First-principles data

When orthorhombic RuTe2 is calculated with r2SCAN, the Frohlich binding (hole) is 6 meV and the Frohlich binding (electron) is 9 meV.
We ran r2SCAN on tetragonal BaSrTi2O6 (I4mm) and found that its Frohlich binding (hole) is 246 meV and its Frohlich binding (electron) is 173 meV.
When orthorhombic SrGa2Se4 (Cccm) is calculated with r2SCAN, the Frohlich binding (hole) is 38 meV and the Frohlich binding (electron) is 25 meV.
We ran r2SCAN on orthorhombic MgSnN2 and found that its Frohlich binding (hole) is 93 meV and its Frohlich binding (electron) is 35 meV.
We ran r2SCAN on trigonal Ba5Nb4O15 (P-3m1) and found that its Frohlich binding (hole) is 446 meV and its Frohlich binding (electron) is 218 meV.
We ran r2SCAN on cubic AlN (F-43m) and found that its Frohlich binding (hole) is 208 meV and its Frohlich binding (electron) is 85 meV.
When monoclinic BeP2 (C2/c) is calculated with r2SCAN, the Frohlich binding (hole) is 2 meV and the Frohlich binding (electron) is 2 meV.
We ran r2SCAN on monoclinic GaAl2As3 (Cc) and found that its Frohlich binding (hole) is 11 meV and its Frohlich binding (electron) is 9 meV.
We ran r2SCAN on orthorhombic Sc2Se3 (Fddd) and found that its Frohlich binding (hole) is 34 meV and its Frohlich binding (electron) is 35 meV.
We ran r2SCAN on orthorhombic Te2SO7 (Pmn21) and found that its Frohlich binding (hole) is 265 meV and its Frohlich binding (electron) is 221 meV.
We ran r2SCAN on cubic MgZn7Se8 (F-43m) and found that its Frohlich binding (hole) is 30 meV and its Frohlich binding (electron) is 13 meV.
When monoclinic PbTi3O7 (P21/m) is calculated with r2SCAN, the Frohlich binding (hole) is 295 meV.